First-principles data

We ran ωB97X-D3(BJ) on gaseous Ru(acac)2(cod)⁺ (doublet, cation of: bis(acetylacetonato)(1,5-cyclooctadiene)ruthenium) and found that its Hirshfeld charge q(Ru) is 0.61 e, its Hirshfeld charge on each acetylacetonato ligand is 0.02 e, its ligand charge (Hirshfeld), 1,5-cod is 0.35 e, its Hirshfeld spin population on the Ru atom is 0.75, its Hirshfeld spin population on each acetylacetonato ligand is 0.12 and its Hirshfeld spin population on the 1,5-cyclooctadiene ligand is 0.02.